Calculated properties

r2SCAN+rVV10 gives the (10-10) surface of δ′-NbN in P63/mmc (10.1 Å film) (remark: doubtful: it includes the strain energy of another functional's geometry) a surface energy of 2.5 J/m2.

SCAN predicts that the (001) surface of CaC2 in I4/mmm (15.8 Å film) (remark: doubtful: it includes the strain energy of another functional's geometry) has a surface energy of 0.7 J/m2.

DFT-PBEsol gives the (100) surface of rutile-type PdF2 in P42/mnm (9.6 Å film) a surface energy of 0.5 J/m2.

DFT-PBE gives the (110) face of ordered Zr<sub>0.5</sub>Ti<sub>0.5</sub>Si<sub>2</sub> in F222, orthorhombic (6.4 Å film) a surface energy of 2.0 J/m2.

DFT-PBE predicts that the (010) face of M'-yttrium orthotantalate (5.5 Å film) has a surface energy of 0.5 J/m2.

DFT-r2SCAN predicts that the (001) surface of rock-salt HfN in Fm-3m (6.7 Å film) has a surface energy of 1.6 J/m2.

vdW-DF-cx predicts that the (001) face of ordered Sn<sub>0.5</sub>Si<sub>0.5</sub>O<sub>2</sub> in P-42<sub>1</sub>m, tetragonal (11.9 Å film) (remark: doubtful: it includes the strain energy of another functional's geometry) has a surface energy of 2.7 J/m2.

PBE+D3(BJ) gives the (11-20) surface of GaAlP2 in P3m1 (3.8 Å film) (remark: doubtful: it includes the strain energy of another functional's geometry) a surface energy of 0.9 J/m2.

CHGNet 0.3.0 (machine-learned potential) gives the (110) face of cubic zinc telluride (6.4 Å film) a surface energy of 0.1 J/m2. Experiment gives the (110) surface of ZnTe (F-43m) a surface energy of 0.56 J/m² ((110) face, fracture energy, fracture experiments).

DFT-PBEsol predicts that the (11-20) face of zinc germanium dinitride in R3m, rhombohedral (8.0 Å film) has a surface energy of 1.4 J/m2.

non-SCC DFTB (tight binding) gives the (11-20) face of carborundum in R3m, rhombohedral (6.2 Å film) a surface energy of 2.5 J/m2. When SiC (phase not stated) is measured, the mean surface energy is 2.8 J/m² (ceramic).

DFT-PBE gives the (100) face of CaSrNa<sub>5</sub>P<sub>3</sub> in I-4m2, tetragonal (7.4 Å film) (remark: doubtful: the cell's symmetry or starting geometry may have kept it from a lower structure) a surface energy of 0.5 J/m2.

DFT-r2SCAN gives the (11-20) face of ordered Mg<sub>0.5</sub>Cd<sub>0.5</sub>S in R-3m, rhombohedral (15.2 Å film) a surface energy of 0.9 J/m2.

PET-OMat-S (machine-learned potential) gives the (11-20) face of ordered ZnS<sub>0.6</sub>Se<sub>0.4</sub> in R3m, rhombohedral (5.9 Å film) a surface energy of 0.4 J/m2.

DFT-r2SCAN predicts that the (11-20) face of η-Hf<sub>3</sub>N<sub>2</sub> (9.6 Å film) has a surface energy of 2.7 J/m2.

DFT-PBEsol gives the (001) face of Al<sub>5</sub>Ag in P2/m, monoclinic (20.8 Å film) (remark: doubtful: it includes the strain energy of another functional's geometry) a surface energy of 0.9 J/m2.